Calculated properties

crystal	system	functional	remark	total energy relative to the ferroelectric orthorhombic phase (Pca21) [meV per formula unit]
non-polar orthorhombic (Pbcn) HfO2 with Ti on 9.38% of the cation sites	stress-free, one quasi-random Hf29Ti3O64 cell	LDA	not checked against measurements	91.0
antipolar orthorhombic ZrO2 (space group Pbca) in which lanthanum and aluminum substitute for 6.25% and 6.25% of the cations, respectively, and 3.12% of the oxygen sites are left empty to compensate	zero stress, one Zr28La2Al2O62 special quasirandom structure (SQS)	r2SCAN+rVV10	not checked against measurements; the polar phase is strongly distorted	-8.1
tetragonal ZrO2 (P42/nmc) whose cation sites are 3.12% La and 3.12% Ga and whose O sites are 1.56% vacant for charge compensation	zero stress, one Zr30LaGaO63 special quasirandom structure (SQS)	GGA-PBEsol	the same calculation in r2SCAN+rVV10 missed its lab check	-12.1
yttrium and titanium co-doped monoclinic Hf0.5Zr0.5O2 (P21/c) on 6.25% and 3.12% of cation sites respectively, with 1.56% of O sites vacant for charge compensation	zero stress, one Zr15Hf14Y2TiO63 special quasirandom structure (SQS)	r²SCAN	not checked against measurements	-50.3
tetragonal (P42/nmc) HfO2 with Ce on 12.5% of the cation sites, with the dopants filling adjacent cation planes in turn, normal to the polar phase's b axis	stress-free, Hf28Ce4O64 cell	r²SCAN	the same calculation in r2SCAN+rVV10 missed its lab check; the tetragonal cell has distorted in this method	51.7
non-polar orthorhombic (Pbcn) HfO2 with Sb on 18.8% of the cation sites and compensating vacancies on 4.69% of the O sites	stress-free, one quasi-random Hf26Sb6O61 cell	HSE06 on r2SCAN+rVV10 geometries	not checked against measurements	2.4
monoclinic Hf0.5Zr0.5O2, space group P21/c, doped with antimony (12.5% of cation sites) and containing 3.12% compensating oxygen vacancies	zero stress, one Hf14Zr14Sb4O62 special quasirandom structure (SQS)	HSE06 on r2SCAN+rVV10 geometries	not checked against measurements	-47.7
Ga/Ta co-substituted Hf0.5Zr0.5O2 (monoclinic, P21/c) with cation fractions of 3.12% and 3.12%, respectively	zero stress, one Hf15Zr15GaTaO64 special quasirandom structure (SQS)	r²SCAN	not checked against measurements	-54.9
antipolar orthorhombic (Pbca) Hf0.5Zr0.5O2 with C on 6.25% of the cation sites	stress-free, one quasi-random Hf15Zr15C2O64 cell	GGA-PBEsol	not checked against measurements	-6.9
lanthanum and gadolinium co-doped monoclinic ZrO2 (P21/c) on 3.12% and 3.12% of cation sites respectively, with 1.56% of O sites vacant for charge compensation	zero stress, one Zr30LaGdO63 special quasirandom structure (SQS)	r²SCAN	not checked against measurements	-31.2
antipolar orthorhombic (Pbca) ZrO2 with Co on 3.12% of the cation sites and compensating vacancies on 1.56% of the O sites	stress-free, one quasi-random Zr31CoO63 cell	GGA-PBEsol	not checked against measurements	-8.0
antipolar orthorhombic Pbca Hf0.5Zr0.5O2 with cation fractions of 12.5% aluminum and 12.5% tantalum	zero stress, one Hf12Zr12Al4Ta4O64 special quasirandom structure (SQS)	LDA	not checked against measurements	11.2
antipolar orthorhombic (Pbca) Hf0.5Zr0.5O2 with Lu on 12.5% of the cation sites and Ta on 12.5% of the cation sites	stress-free, one quasi-random Hf12Zr12Lu4Ta4O64 cell	GGA-PBEsol	not checked against measurements	-13.9
La/Ta co-doped tetragonal HfO2 (P42/nmc) with 12.5% La and 12.5% Ta on the cation sites	zero stress, one Hf24La4Ta4O64 special quasirandom structure (SQS)	HSE06 on r2SCAN+rVV10 geometries	the same calculation in r2SCAN+rVV10 missed its lab check; the polar phase is strongly distorted; the tetragonal cell is distorted, and is tetragonal only on average	6.6
orthorhombic antipolar HfO2 (space group No. 61, Pbca) containing boron on 6.25% of its cation sites and charge-balancing oxygen vacancies on 1.56% of its O sites	zero stress, one Hf30B2O63 special quasirandom structure (SQS)	r²SCAN	not checked against measurements	0.1
antipolar orthorhombic (Pbca) Hf0.5Zr0.5O2 with uncompensated vacancies on 1.56% of the O sites	stress-free, one quasi-random Hf16Zr16O63 cell	r2SCAN+rVV10	not checked against measurements	-18.2
tetragonal ZrO2 (P42/nmc) whose cation sites are 12.5% Gd and 6.25% Ti and whose O sites are 3.12% vacant for charge compensation	zero stress, one Zr26Gd4Ti2O62 special quasirandom structure (SQS)	r2SCAN+rVV10	this method missed its lab check; the polar phase is strongly distorted	-32.2
tetragonal Hf0.5Zr0.5O2 (P42/nmc) whose O sites are 3.12% vacant, uncompensated	zero stress, one Hf16Zr16O62 special quasirandom structure (SQS)	HSE06 on r2SCAN+rVV10 geometries	the same calculation in r2SCAN+rVV10 missed its lab check	44.2
antipolar orthorhombic Pbca Hf0.25Zr0.75O2 with a cerium cation fraction of 6.25%	zero stress, one Zr23Hf7Ce2O64 special quasirandom structure (SQS)	HSE06 on r2SCAN+rVV10 geometries	not checked against measurements	-5.2
cerium-substituted ZrO2 in the antipolar Pbca structure with a dopant cation fraction of 12.5% and plane-by-plane filling of contiguous cation planes normal to the polar cell's b axis	Zr28Ce4O64 periodic cell, no epitaxial constraint, relaxed lattice	r²SCAN	not checked against measurements	-2.4
HfO2 in the tetragonal P42/nmc structure with Mg replacing 6.25% of the cations, charge-balanced by vacancies on 3.12% of the O sites	zero stress, one Hf30Mg2O62 special quasirandom structure (SQS)	r2SCAN+rVV10	this method missed its lab check; the tetragonal cell is distorted, and is tetragonal only on average	15.0
tetragonal Hf0.5Zr0.5O2 (P42/nmc) whose cation sites are 6.25% Y and 3.12% Ce and whose O sites are 1.56% vacant for charge compensation	zero stress, one Zr15Hf14Y2CeO63 special quasirandom structure (SQS)	r2SCAN+rVV10	this method missed its lab check	14.1
Hf0.5Zr0.5O2 in the tetragonal P42/nmc structure with Yb replacing 12.5% of the cations, charge-balanced by vacancies on 3.12% of the O sites	zero stress, one Hf14Zr14Yb4O62 special quasirandom structure (SQS)	r2SCAN+rVV10	this method missed its lab check	-14.0
Pbca HfO2 doped with W on 12.5% of cation sites, charge-compensated by vacancies on 6.25% of cation sites	zero stress, one Hf26W4O64 special quasirandom structure (SQS)	GGA-PBEsol	not checked against measurements	-0.3
antipolar orthorhombic Pbca ZrO2 with cation fractions of 6.25% aluminum and 6.25% tantalum	zero stress, one Zr28Al2Ta2O64 special quasirandom structure (SQS)	r²SCAN	not checked against measurements	14.4
P42/nmc-phase Hf0.5Zr0.5O2 whose cation sites are 6.25% Y and whose anion sites are 3.12% F	zero stress, one Hf15Zr15Y2O62F2 special quasirandom structure (SQS)	r²SCAN	the same calculation in r2SCAN+rVV10 missed its lab check; the tetragonal cell has distorted in this method	49.9
Lu/Nb co-substituted Hf0.5Zr0.5O2 (monoclinic, P21/c) with cation fractions of 12.5% and 12.5%, respectively	zero stress, one Hf12Zr12Lu4Nb4O64 special quasirandom structure (SQS)	GGA-PBEsol	not checked against measurements	-45.3
tetragonal ZrO2 (P42/nmc) whose cation sites are 12.5% Gd and 6.25% Ge and whose O sites are 3.12% vacant for charge compensation	zero stress, one Zr26Gd4Ge2O62 special quasirandom structure (SQS)	LDA	the same calculation in r2SCAN+rVV10 missed its lab check; the polar phase is strongly distorted	-65.1
non-polar orthorhombic (Pbcn) HfO2 with Zr on 75% of the cation sites	stress-free, one quasi-random Zr24Hf8O64 cell	HSE06 on r2SCAN+rVV10 geometries	not checked against measurements	31.8
antipolar orthorhombic (Pbca) HfO2 with Al on 6.25% of the cation sites, Sc on 6.25% of the cation sites and compensating vacancies on 3.12% of the O sites	stress-free, one quasi-random Hf28Al2Sc2O62 cell	r2SCAN+rVV10	not checked against measurements	-8.3
HfO2 in the tetragonal P42/nmc structure with Sm replacing 12.5% of the cations, charge-balanced by vacancies on 3.12% of the O sites	zero stress, one Hf28Sm4O62 special quasirandom structure (SQS)	r2SCAN+rVV10	this method missed its lab check; the tetragonal cell is distorted, and is tetragonal only on average; nearer to cubic than to tetragonal	-16.5
tetragonal (P42/nmc) Hf0.5Zr0.5O2 with Y on 6.25% of the cation sites, compensating vacancies on 1.56% of the O sites and uncompensated vacancies on 3.12% of the O sites	stress-free, one quasi-random Hf15Zr15Y2O61 cell	HSE06 on r2SCAN+rVV10 geometries	the same calculation in r2SCAN+rVV10 missed its lab check	6.6